{"formula": "alpha-germanium", "case": "Hf_Ge, charge q = 0, off-site relaxation of Hf, quasi-interstitial beside the vacant site", "xc": "PBEsol (partly with r2SCAN force constants) + T-matrix and Boltzmann transport", "remark": "the same calculation in r2SCAN missed its lab check; rough, as it's largely extrapolated to long waves; rough, as its electronic state depends on the k-points; the host's gap nearly or wholly closes in this functional; rough, as an atom is too loosely held to be harmonic; sensitive to a small gap between the defect's levels", "lattice thermal conductivity at 300 K (1e21 defects/cm³) [W/(m K)]": 2.24}
{"formula": "cubic palladium (Pd)", "sg": "Fm-3m", "case": "nitrogen diffusing interstitially", "xc": "r²SCAN", "remark": "this method missed its lab check on diffusivities; run without spin, though r2SCAN would give the crystal moments", "migration barrier for diffusion in three dimensions (without zero-point energy) [eV]": 0.98, "migration barrier for diffusion in three dimensions (with zero-point energy) [eV]": 0.97}
{"formula": "TiSi2", "sg": "Cmcm", "case": "free-standing 0.53 nm thick (001) film, 3 atomic layers, 300 K, current along [1-10]", "xc": "r²SCAN", "remark": "not checked against measurements", "ballistic conductance per width [G₀/nm]": 4.46, "ballistic conductance per cross-sectional area [×10¹⁵ S/m²]": 0.647, "ratio to the bulk's ballistic conductance per area": 2.72, "ratio to the bulk's conductivity (at the same constant relaxation time)": 4.61}
{"formula": "decomposition of the NH adsorbate to H and N adatoms on silicon-terminated CoSi2(111)", "xc": "rev-vdW-DF2", "remark": "this method missed its lab check", "activation barrier from the adsorbed reactant [eV]": 1.70}
{"formula": "gaseous VF4", "case": "name: vanadium tetrafluoride", "xc": "binary-encounter-Bethe (BEB) theory on Hartree-Fock orbitals with an ωB97M-V threshold", "remark": "not checked against measurements; its ionization threshold is unsure; Hartree-Fock's electronic state may differ from DFT's; a structure keeps a stray imaginary mode", "total electron-impact ionization cross section at 12 eV [Å²]": 0.0147, "total electron-impact ionization cross section at 15 eV [Å²]": 0.0736, "total electron-impact ionization cross section at 20 eV [Å²]": 0.332, "total electron-impact ionization cross section at 30 eV [Å²]": 2.22, "total electron-impact ionization cross section at 50 eV [Å²]": 4.45, "total electron-impact ionization cross section at 70 eV [Å²]": 5.53}
{"formula": "4H-silicon carbide", "case": "Ti_i, total spin moment of 2 μB in the +2 charge state and 3 μB in the +1 charge state", "xc": "HISS", "remark": "such values missed their lab check", "vertical emission energy if radiative (electron capture at charge +2) [eV]": 1.05, "vertical photoionization energy (electron release from charge +1) [eV]": 1.76, "vertical emission energy if radiative (hole capture at charge +1) [eV]": 1.92, "vertical photoionization energy (hole release from charge +2) [eV]": 2.63}
{"formula": "cubic strontium titanate", "sg": "Pm-3m", "case": "Mo_i", "xc": "r²SCAN", "remark": "this charge state isn't settled", "Bader charge of the Mo atom (defect charge +4) [e]": 2.09}
{"formula": "an adatom of K on free-standing monolayer 1T-ZrS2", "xc": "rev-vdW-DF2", "remark": "depends on the cell's size; not checked against measurements", "binding energy of the free neutral atom to the sheet (positive if bound) [eV]": 2.93}